When lithium zinc phosphide (space group F-43m) (uniaxial strain ∥ [001]: -0.5%) is calculated with HSE06@PBE, the computed smallest direct gap is 2.670 eV.